MACE-MPA-0 (machine-learned potential) gives hexagonal Fe3Li2TeO8 (P63mc, no. 186) (+3% biaxial strain in the (0001) plane) a V/N of 11.6 Å3/atom. CHGNet 0.3.0 (machine-learned potential) gives TiBiFe2O6 (R3) (-3% biaxial strain in the (11-20) plane) a V/N of 11.8 Å3/atom.